Simulation summary

Formula & Theory & Remark & ΔE$_{diss}$(0 K) [eV] \\
\hline
gas-phase dissociation Ge(vinyl) → Ge + C2H3 & B2GP-PLYP-D3(BJ)//ωB97X-D3(BJ) & not checked against measurements; an atom's spin-orbit lowering may be too small & 3.06 \\